First-principles data

At the BEEF-vdW on rev-vdW-DF2 geometries level, an ordered monolayer of the carboxylic acid C7H5F9O2 (R-COOH → RCOO* + ½ H2, R = 1H,1H,2H,2H-perfluorohexyl) on bare W(110) (2.83 molecules per nm², 1 per cell) (remark: not checked against measurements; a carboxylate has bent over, and binds through its carbon too) shows a reaction energy per molecule relative to the uncoated surface and gas-phase molecules (negative = favorable) of -2.04 eV. At the rev-vdW-DF2 level, Al(CH3)Cl(ads) → AlCl(ads) + CH3(ads) on Al3Ta(110) (Al termination, C precoverage 9.3 nm⁻²) (supercell area of 1.4 nm²) (remark: this method missed its lab check on clean surfaces' barriers; the layer has a lower arrangement that the search missed; the surface itself rearranges; the search may have missed a lower arrangement of the layer; may include a further rebuilding of the surface; the clean surface was searched harder than the layer; only an estimate, as no saddle converged) shows a change in transition-state energy from the clean surface, with both energies relative to the gas of -1.48 eV. According to r²SCAN, an I interstitial in trinickel silicide (Ni3Si) (space group Pm-3m, no. 221) (another low site, I takes a site of Si and pushes that atom out, I next to 11 Ni, one Si atom moved from its own site to a site of Ni, host Ni displaced off the lattice sites, 0.20 Å from the nearest ideal Si site) has an I LVM energy (lowest of 3 modes, fixed host) of 19 meV, an intermediate ħω of the three localized I modes in a rigid host lattice of 20 meV and a highest of the three localised-mode energies of iodine (frozen host) of 27 meV. At the r²SCAN on HSE06 geometries level, Cl on O's site next to Ta on Zr's site in monoclinic ZrO2 (space group P21/c) (charge 0, spin 1, on the O site with 3 Zr at a mean 2.09 Å, about C1 symmetry, nucleus: Zr with 6 O at 2.03 to 2.26 Å and 1 Cl at 2.61 Å, 3.63 Å from the atom with the most spin) (remark: hardly checked against measurements for such a metal; the isotropic part is numerically unsure by about 3 MHz; the isotropic part lacks core polarization; in a test radical the isotropic part was over 25% off the all-electron value) shows a ⁹¹Zr isotropic hyperfine coupling constant of -4.44 MHz. According to r²SCAN+rVV10 on rev-vdW-DF2 geometries, an ordered monolayer of the thiol C10H5F17S (R-SH → RS* + ½ H2, R = 1H,1H,2H,2H-perfluorodecyl) on pristine Ir(111) (2.24 molecules/nm², 1 per cell) (remark: this kind of calculation missed its lab check; such changes were mostly too negative) has a work function change upon coating of -0.48 eV. According to r²SCAN, monoclinic (P21/c) Hf0.25Zr0.75O2 with La on 12.5% of the cation sites and compensating vacancies on 3.12% of the O sites (stress-free, one quasi-random Zr21Hf7La4O62 cell) (remark: not checked against measurements) has a shortest axis of the pseudocubic unit cell of 5.223 Å, an intermediate pseudocubic lattice constant of 5.266 Å and a longest pseudocubic lattice parameter of 5.375 Å. At the r²SCAN+rVV10 level, the H interstitial near the amorphous HfO2/monolayer WS2 interface (0.4 Å into the monolayer WS2 from interface 1, bonded to 1 O at charge +1, bonded to 1 Hf at charge -1, Fermi level at the VBM of monolayer WS2, against H2 molecules) (remark: one site in one model; not checked against measurements) shows a ΔHf (q = +1) of -1.70 eV and a ΔHf (q = 0) of 1.83 eV. According to LAK ΔSCF on r²SCAN geometries, an In atom (with a share of the trapped electrons; neighbours O at 2.19 and 2.26 Å; nearest metal Zn at 2.93 Å; 2.32 Å from the defect) at an O vacancy holding one H (charge -1; as H on metal; the missing O was bonded to 1 In and 2 Zn; nearest metals Zn at 1.7 Å, Zn at 1.9 Å, In at 2.3 Å, Ga at 3.3 Å and Ga at 3.7 Å) in amorphous In-Ga-Zn oxide (In:Ga:Zn = 1:2:1) (remark: not checked against measurements; a learned potential made the glass; metals trap two of the electrons, and in HSE06 such forms are almost never as stable as charge +1; without the cell's charged background, about 0.2 eV higher per unit of positive charge) has an In 3d core-level shift (CLS) from the mean In binding energy in the pristine film of 0.03 eV. At the HSE06 level, F on O's site next to Ge on Al's site in alpha-Al2O3 (space group R-3c) (in its lowest form at each charge) (remark: not checked against measurements) shows a relaxation volume of the defect with charge 0 of 11.6 Å3, a slope of the defect formation energy versus biaxial strain in the (001) plane (tensile positive) for charge state 0 of -353 meV/%, a strain derivative of the defect formation energy for uniaxial stress along [100] (tensile strain positive), charge state 0, minimum over defect orientations of -142 meV/% and a dE_f/dε for uniaxial stress ∥ [100] (ε > 0 in tension, q = 0, max. over orientations) of -112 meV/%. According to r²SCAN+rVV10, the etch step *NH2 + *NH → *N + NH3(g) (NH3 forming from NH2 and a neighbouring NH; once the site has reacted with 3 HBr) on bare β-Mo2N(001) (1.44 nm² cell) (remark: other bonds change too; r2SCAN+rVV10's magnetism here may be an artefact; the surface is metastable, as it has a lower form) has a transition-state Bader charge of the reacting H atom of 0.49 e. At the r²SCAN level, an O atom (bonded to 2 In, 1 Ga and 1 Zn; 3.07 Å from the defect) at an O vacancy (charge 0; the missing O was bonded to 3 In; nearest metals In at 1.5 Å, In at 2.2 Å, In at 2.6 Å, In at 3.5 Å and Zn at 3.5 Å) in amorphous phase of In-Ga-Zn-O with 5:1:6 cation stoichiometry (remark: not checked against measurements; a learned potential made the glass; includes a lasting rearrangement of the glass; with the core hole its sign may differ) shows an O 1s binding energy shift in the initial-state approximation, relative to the O mean in the pristine film of 0.34 eV and an O 1s binding energy shift in the initial-state approximation, relative to the same atom without the defect of -0.05 eV. According to r²SCAN+rVV10, a single titanium adatom at the B-type step edge, with its triangular microfacet, on cobalt (0001) (remark: this method missed its lab check on barriers; the search for paths was incomplete) has an energy barrier for adatom hops across the upper terrace of 0.118 eV, an energy barrier for hops parallel to the step, at its lower edge of 0.087 eV, an Ea for step descent by hopping (initial state at the upper step edge) of 0.372 eV and a Schwoebel barrier for hopping over the step edge (descent saddle less terrace saddle) of 0.393 eV. According to rev-vdW-DF2, the reaction HfH(Cp)* → Hf(Cp)* + H* on Hf/N-terminated HfN(100) has a breaking Hf-H bond distance at the TS of 3.40 Å, an imaginary frequency of the transition state (magnitude, rigid slab) of 365 cm-1, a q_Bader(ads) at the TS of -0.22 e and a ZPE correction to the forward barrier of -0.03 eV. According to HSE06-D3(BJ)//r²SCAN+rVV10 with a ωB97M-V cluster correction, the etch step (*Si)GeCl3 + *Si-Cl → *Si-*Si + GeCl4(g), where the two that stay were already bonded before the step (GeCl4 leaving, with a neighbour's Cl; once the site has reacted with 2 HCl) on Cl/Si0.5Ge0.5(100)-(2×1) at a coverage of one Cl on each dimer atom (Ge center with bond distances of 2.15, 2.16 and 2.16 Å to Cl and 2.45 Å to Si before reaction, 2.45 Å bond cleaved, 1.22 nm² simulation cell) (remark: r2SCAN+rVV10 missed its lab check on desorption; includes the strain of a crowded layer; may include the relief of strain in an etched pit; one random arrangement of the alloy) has a reaction energy (products separated) of 1.86 eV and a desorption energy E_des of the volatile product of 0.49 eV. At the r²SCAN+rVV10 level, a Cr atom (in CrHO3; bonded to 3 O, and to O of the surface) of the adsorbed product of the step O-CrO2Cl* + H2O → O-CrO2(OH)* + HCl (earlier: CrO2Cl2 binds at O-H and loses Cl as HCl) on (101) face of alpha-cristobalite SiO2 carrying 4.9 hydroxyls per square nanometre as single silanols (θ = 0.61 nm⁻²) (remark: the product may have lower forms) shows a min. Cr-O bond distance of 1.56 Å, a longest Cr–O bond length of 1.75 Å, a Cr–O bond length to the surface of 1.75 Å and a z − z(top heavy atom of the adsorbate-free surface) of 1.3 Å. At the rev-vdW-DF2 level, RuF5 adsorbed on Ru/Si-terminated CsCl-type RuSi(110) precovered with 16.5 Ru per nm² (supercell area of 0.97 nm²) (remark: this method missed its lab check on clean surfaces; the program warned about an electronic state; it may split as it lands) shows a surface binding energy of the adsorbate, Eb (negative if bound) of -5.30 eV. At the HSE06 on r²SCAN geometries level, an O atom (bonded to 1 In and 2 Ga; 3.24 Å from the defect) at interstitial H (charge +1; as a hydroxyl; nearest metals Ga at 2.6 Å, In at 2.7 Å, In at 2.7 Å, Ga at 3.0 Å and Zn at 3.4 Å) in amorphous InGaZnO4 (a-InGaZnO4) (remark: such values missed their lab check; a learned potential made the glass; includes a lasting rearrangement of the glass) shows a ¹⁷O quadrupolar coupling constant C_Q of 6.05 MHz. According to r²SCAN+rVV10, the band of the scissor of CH2 bonded to C and N (mixed with the antisymmetric deformation of CH3 bonded to C; antisymmetric deformation of CH3 bonded to N; 2 modes per cell) at the reacting site after the step O-H* + Hf(NEtMe)4 → O-Hf(NEtMe)3* + HNEtMe on dimerized Si(100)-(2×1) slab with one Si–OH and one Si–H bond per dimer (all Si–OH on the same side of the row) (1.2 nm² surface cell) (remark: not checked against measurements; the product may have lower forms) has an IR intensity per cell with the field normal to the surface of 0.7 km/mol. At the LAK on r²SCAN geometries level, an O atom (bonded to 4 Zn at 1.89 to 2.21 Å) in amorphous ternary oxide containing indium and zinc in a mole ratio of 1 to 3 (melt-quench model no. 6, without defects) (remark: such values missed their lab check; a learned potential made the glass) shows a ¹⁷O quadrupolar coupling constant C_Q of 2.86 MHz. At the transition-state theory on ωB97M-V//r²SCAN+rVV10 level, the reaction Ga(CH3)3(g) + H* → Ga(CH3)2* + CH4(g) (exchange with a surface group; the molecule's C atom bonds to the surface group's H atom, and the rest of the molecule stays on the surface) at a surface N atom on InN (000-1) face covered with adsorbed hydrogen (0.75 ML H coverage, 1.30 nm² surface cell) (remark: not checked against measurements) shows a lg(r/s⁻¹) per free surface site, gas → TS, 1 Torr, 400 °C of 0.6, a lg(r/s⁻¹) per free surface site, gas → TS, 1 Torr, 550 °C of 0.5, a lg(r/s⁻¹) per free surface site, gas → TS, 1 Torr, 700 °C of 0.5, a log10 k (s⁻¹) for barrier crossing from the adsorbed state, 400 °C of 0.6, a log10 k (s⁻¹) for barrier crossing from the adsorbed state, 550 °C of 3.0 and a log10 k (s⁻¹) for barrier crossing from the adsorbed state, 700 °C of 4.7. According to LDA on r²SCAN+rVV10 geometries, an orthorhombic (Pca2_1) Hf0.5Zr0.5O2(001) ferroelectric capacitor with Mo(110) electrodes at zero bias (8 cation layers thick, ordered cation sublattice, bcc Mo matched to the film's in-plane cell, single-domain model with abrupt interfaces, polarization taken relative to cubic fluorite, Ru-substituted first electrode plane at the top interface) (remark: not checked against measurements; an electrode reconstructed; such voltages were far off in lab checks, mostly with the wrong sign) has a built-in voltage (ΦBn,top − ΦBn,bottom)/q at D = 0 of 0.57 V. At the HSE06 level, Zn_Al defect near the interface between amorphous Al2O3 and the amorphous InGa3Zn2O8 beneath it (z = 0.2 Å into a-InGa3Zn2O8 (z = 0 at interface 1), bonding neighbors: 5 O) (remark: one site in one model; a metastable level; the glass itself may hold the carrier; this method missed its lab check; includes rebonding) shows a Franck–Condon (vertical) transition level from charge 0 to -1, above Ev of a-InGa3Zn2O8 of 2.88 eV, an E_rel (q: 0 → -1, after the vertical transition) of 2.07 eV and a configuration-coordinate difference ΔQ between the 0 and -1 charge states of 6.1 amu^½ Å. At the HSE06 level, the Al-Be pair (Al_Ga–Be_Ga) in wurtzite gallium mononitride (space group P63mc, no. 186) (charge 0, spin 1/2, about Cs symmetry, nucleus: Ga with 4 N at 1.94 to 1.95 Å, 4.39 Å from the atom with the most spin, mean of 2 alike) (remark: the isotropic part lacks core polarization) shows a smallest-magnitude principal value of the ⁶⁹Ga hyperfine tensor of -5.15 MHz, a middle principal value of A(⁶⁹Ga) by magnitude of -7.20 MHz and a largest-magnitude principal value of the ⁶⁹Ga hyperfine tensor of -7.54 MHz. According to r²SCAN with HSE06 band edges, a substitutional Pb impurity at the Dy site in C-type dysprosium sesquioxide (substitutional site 8a, coordination number 6 with O ligands, mean bond length at the site 2.28 Å) (remark: this method missed its lab check on levels) has a zero-phonon line for electron capture in charge state +1 of 2.73 eV, a reorganisation energy λ for electron capture by a centre of charge +1 of 1.24 eV, a mean phonon energy Eph for capture of an electron by the +1 charge state of 59 meV, a lower bound on the Huang–Rhys factor S for electron capture in charge state +1 of 21.0, a classical activation energy for non-radiative electron capture by a centre of charge +1 of 0.45 eV and a 300 K emission peak width (FWHM) for capture of a CBM electron by the +1 charge state of 0.71 eV.